When CoVB (space group Cmcm) is calculated with r²SCAN, the imaginary part of the dielectric constant due to interband transitions at 3 eV is 21 and the imaginary part of the dielectric constant due to interband transitions at 5 eV is 9.5.

When GaCrCo₂ Heusler alloy is calculated with r²SCAN, the imaginary part of the dielectric constant due to interband transitions at 3 eV is 34 and the imaginary part of the dielectric constant due to interband transitions at 5 eV is 6.1.

We ran r²SCAN on CuIr₂Ru (space group P4/mmm) and found that its imaginary part of the dielectric constant due to interband transitions at 3 eV is 18 and its imaginary part of the dielectric constant due to interband transitions at 5 eV is 6.2.

When La₃Sb₂Te (space group P3̄m1) is calculated with r2SCAN+rVV10, the imaginary part of the dielectric constant due to interband transitions at 3 eV is 9.5 and the imaginary part of the dielectric constant due to interband transitions at 5 eV is 9.4.

We ran r²SCAN on Be₂₂W (space group Fd3̄m) and found that its imaginary part of the dielectric constant due to interband transitions at 3 eV is 15 and its imaginary part of the dielectric constant due to interband transitions at 5 eV is 12.

When Al₂AuBa₂ (space group C2/c) is calculated with r²SCAN, the imaginary part of the dielectric constant due to interband transitions at 3 eV is 10 and the imaginary part of the dielectric constant due to interband transitions at 5 eV is 4.2.

We ran r²SCAN on AlHfAu₂ (space group P6₃/mmc) and found that its imaginary part of the dielectric constant due to interband transitions at 3 eV is 18 and its imaginary part of the dielectric constant due to interband transitions at 5 eV is 10.

When Y5Sb4P (space group I4/mmm) is calculated with r2SCAN+rVV10, the imaginary part of the dielectric constant due to interband transitions at 0.5 eV is 5.4, the imaginary part of the dielectric constant due to interband transitions at 0.75 eV is 2.3, the imaginary part of the dielectric constant due to interband transitions at 1 eV is 8.0, the imaginary part of the dielectric constant due to interband transitions at 1.25 eV is 14, the imaginary part of the dielectric constant due to interband transitions at 1.5 eV is 13 and the imaginary part of the dielectric constant due to interband transitions at 2 eV is 11.